Computed values

r2SCAN predicts that filled skutterudite PrOs$_4$Sb$_{12}$ has a ⟨q$_{Bader}$⟩(Pr) of 1.63 e, a ⟨q$_{Bader}$⟩(Os) of -0.71 e and a ⟨q$_{Bader}$⟩(Sb) of 0.10 e.
r2SCAN gives CuLa$_{2}$S$_{5}$Ti in Cmc2$_{1}$ a ⟨q$_{Bader}$⟩(La) of 1.90 e, a ⟨q$_{Bader}$⟩(Cu) of 0.49 e, a ⟨q$_{Bader}$⟩(Ti) of 1.67 e and a ⟨q$_{Bader}$⟩(S) of -1.19 e.
r2SCAN gives AtLiMg$_{2}$O$_{6}$ in R3 a ⟨q$_{Bader}$⟩(Li) of 0.91 e, a ⟨q$_{Bader}$⟩(Mg) of 1.76 e, a ⟨q$_{Bader}$⟩(At) of 3.28 e and a ⟨q$_{Bader}$⟩(O) of -1.29 e.
r2SCAN+U predicts that NiP2O7 in R-3 has a ⟨q$_{Bader}$⟩(Ni) of 1.71 e, a ⟨q$_{Bader}$⟩(P) of 3.89 e and a ⟨q$_{Bader}$⟩(O) of -1.36 e.